Task: estimate the PBEsol result for copper incorporated on the zinc sublattice (Cu_Zn) in O1 Zn1 (q = +1, 2 unpaired spins) (remark: its small supercell probably lowers the symmetry; from a small supercell, whose images affect the defect strongly).
Answer: distance from Cu to O (the 2 nearest O) 1.94 Å, distance from Cu to O (the 3rd nearest O) 1.94 Å and distance from Cu to O (the 4th nearest O) 1.96 Å

Task: estimate the r2SCAN result for interstitial copper (Cuᵢ) in α-Al₂O₃ (space group R3̄c, #167) (charge state +2, 1 unpaired electron).
Answer: distance from Cu to O (the 2 nearest O) 1.92 Å, stretching force constant between Cu and O (the 2 nearest O) 9.4 eV/Å², distance from Cu to O (the 3rd to 4th nearest O) 2.01 Å, stretching force constant between Cu and O (the 3rd to 4th nearest O) 6.3 eV/Å², distance from Cu to O (the 5th to 6th nearest O) 2.03 Å and stretching force constant between Cu and O (the 5th to 6th nearest O) 5.8 eV/Å²